First-principles data

compound	space group	case	method	remark	result
Hf2V3Co	R-3m	+1% uniaxial strain along [11-20]	HSEsol	-	electronic DOS in a window of about ±0.2 eV centered on the Fermi energy 0.305 states/eV per atom; strain energy Es 0.716 meV/atom; axial stress under uniaxial loading (tensile positive) 1.710 GPa
tetragonal MnCuZn₆	P4/mmm	(001) biaxial strain, ε = -2%	HSE06 hybrid DFT	-	electronic DOS in a window of about ±0.2 eV centered on the Fermi energy 0.253 states/eV per atom; degree of spin polarisation around EF -18.67 %; largest local magnetic moment (spin contribution) 4.193 μB; strain energy Es 1.681 meV/atom; avg. in-plane stress (+ = tension) -0.613 GPa
cubic HfTa₃P₄	Pm3̄m	-	r²SCAN+rVV10+SOC	doubtful	electronic DOS in a window of about ±0.2 eV centered on the Fermi energy 0.673 states/eV per atom
Mg3Y2Hf	P4/mmm	-	HSE06 hybrid DFT	-	electronic DOS in a window of about ±0.2 eV centered on the Fermi energy 0.608 states/eV per atom; arithmetic mean of the Voigt and Reuss shear moduli 35.48 GPa; E_Hill 87.08 GPa; elastic stiffness coefficient c11 79.35 GPa; elastic stiffness coefficient c12 37.85 GPa; elastic stiffness coefficient c13 43.46 GPa
cubic MgZr₂In	Fm3̄m	-	DFT (PBEsol)	-	electronic DOS in a window of about ±0.2 eV centered on the Fermi energy 0.967 states/eV per atom; Fermi-surface average of vF 2.619 10⁵ m/s
cubic FeCo₂Ga	Fm3̄m	(001) biaxial strain, ε = +0.8%	mBEEF	-	electronic DOS in a window of about ±0.2 eV centered on the Fermi energy 0.361 states/eV per atom; Fermi-surface average of vF 4.998 10⁵ m/s; degree of spin polarisation around EF 9.70 %; largest local magnetic moment (spin contribution) 2.871 μB; strain energy Es 1.480 meV/atom; avg. in-plane stress (+ = tension) 2.431 GPa
tetragonal CaPtSiN	P4/nmm	-	MS-PBEl	-	electronic DOS in a window of about ±0.2 eV centered on the Fermi energy 0.195 states/eV per atom
tetragonal TaRhIr₂	P4/mmm	-	HSE06 hybrid DFT	-	electronic DOS in a window of about ±0.2 eV centered on the Fermi energy 0.241 states/eV per atom; Fermi-surface average of vF 8.007 10⁵ m/s
tetragonal NiCu₂Al	P4/mmm	cell parameters taken from TiCu₂Al	DFT-LDA	-	electronic DOS in a window of about ±0.2 eV centered on the Fermi energy 0.450 states/eV per atom; Fermi-surface average of vF 5.425 10⁵ m/s; largest local magnetic moment (spin contribution) 0.000 μB
orthorhombic TaWB	Cmcm	-	HSE06 hybrid DFT	-	electronic DOS in a window of about ±0.2 eV centered on the Fermi energy 0.231 states/eV per atom
tetragonal YCoGa₅	P4/mmm	-	DFT-LDA	-	electronic DOS in a window of about ±0.2 eV centered on the Fermi energy 0.265 states/eV per atom
orthorhombic TaGe₂ (tantalum digermanide)	Fddd	-	GAM	doubtful: it relaxed to a cell whose proportions differ from the given one's by over 8%	electronic DOS in a window of about ±0.2 eV centered on the Fermi energy 0.411 states/eV per atom